First-principles data

At the GGA-PBEsol level, Cd2BeS2Te (P3m1) shows a formation energy per atom of -0.42 eV per atom. According to r²SCAN, the cesium mercury selenide Cs2HgSe2 (I4/mmm, No. 139) has a formation energy per atom of -1.03 eV per atom. At the r²SCAN level, the yttrium hafnium zirconium nitride Y4HfZrN6 (C2/m, No. 12) shows a formation energy per atom of -1.98 eV per atom. According to PBEsol+D3, Ca2Si3GeO10 (P-1, No. 2) (remark: doubtful: it includes the strain energy of another functional's geometry) has a formation energy per atom of -2.86 eV per atom. At the HSE level, the calcium tantalum oxide Ca3TaO4 (P2/c, No. 13) shows a formation energy per atom of -2.45 eV per atom. According to MACE-MPA-0 (machine-learned potential), the Ti-Nb-Ru-Al compound TiNb2Ru5Al2 (P4/mmm, No. 123) has a formation energy per atom of -0.56 eV per atom. According to optB88-vdW, the vanadium manganese arsenide VMnAs (P4/nmm, No. 129) (remark: doubtful: it includes the strain energy of another functional's geometry) has a formation energy per atom of -0.24 eV per atom. At the HSE level, Ag2HgPbS2TeSe (P1, No. 1) shows a formation energy per atom of -0.19 eV per atom.